Simulation summary

Q: What does GFN1-xTB (tight binding) give for GeSi13 (R3m, No. 160) (+2% equibiaxial strain in (0001), other strain components zero)?
A: The calculated smallest valence-to-conduction band gap at the same k-point is 1.067 eV.